Simulation summary

With r2SCAN meta-GGA, we obtain for Pd3Bi2Se2 (I213) an average Pd Bader charge of -0.18 e, an average Bi Bader charge of 0.63 e and an average Se Bader charge of -0.36 e. With r2SCAN meta-GGA, we obtain for YGa3Al2 (C2/c) a small-sphere absorption in water over the 400–700 nm range of 9.2 μm²/μm³ and a small-sphere absorption in water over the 700–1350 nm range of 2.9 μm²/μm³.